InGaAl2O6 (R3), P = 5 GPa; GGA-PBEsol (remark: without LO-TO splitting); highest zone-center phonon: 707 cm-1
SnSiO4 (Pmmm), at 5 GPa; GGA-PBE; longest distance from Sn to its first shell of neighbours: 2.074 Å; change in volume: -2.306 %
Zr2VN3 (P-6m2), on the lattice of Nb2VN3; LDA; density of states within about 0.2 eV of the Fermi level: 0.511 states/eV per atom
8H-SiC (P63mc), -4.5% [0001] uniaxial strain; GFN1-xTB (tight binding); hole mass (harmonic mean over directions): 0.758 m_e; energy relative to the unstrained cell: 31.54 meV/atom; uniaxial stress, positive in tension: -20.03 GPa [measured: unstrained SiC (phase not stated): hole mass 1 m_e (mean value)]
Zr4S5Se3 (Pm), fixed Pt4S5Se3 cell; PBE+D3(BJ); density of states within about 0.4 eV of the Fermi level: 0.271 states/eV per atom
In2GaN2As (P3m1), -1% [0001] uniaxial strain; PET-OMAD-S (machine-learned potential); volume: 17.5 Å³/atom
MnFeSi4 (I422); MACE-MPA-0 (machine-learned potential); formation energy: -0.25 eV/atom
Sr2TiZrO6 (P4/mmm), P = 1.5 GPa; rigid-ion Morse (force field); volume: 13.2 Å³/atom
wurtzite BAs (P63mc); revPBE (remark: doubtful: it includes the strain energy of another functional's geometry); energy relative to the zinc blende structure: 10.93 meV/atom
GaAlN2 (P3m1), P3m1 order with 17% unlike pairs; GGA-PBEsol; volume: 10.9 Å³/atom
corundum-type Ga2O3, +2.4% [11-20] uniaxial strain; HSE06@PBE; computed smallest direct gap: 4.395 eV [measured: unstrained Ga2O3 (α (corundum), R-3c): smallest direct gap 5.3 eV]
Mn4GaAlC2 (P-6m2); MACE-MPA-0 (machine-learned potential); volume: 10.9 Å³/atom
In2ScAlN4 (Cm); GGA-PBE (remark: without LO-TO splitting); highest zone-center phonon: 621 cm-1
CdHgZnS3 (P3m1); Stillinger-Weber (force field); volume: 23.1 Å³/atom
Pb2MgSe2Te (P-3m1), +1.6% [0001] uniaxial strain; GGA-PBEsol; computed band gap: 0.26 eV
Sn2ZrTiO6 (Amm2); rSCAN (remark: doubtful: it includes the strain energy of another functional's geometry); formation energy: -2.57 eV/atom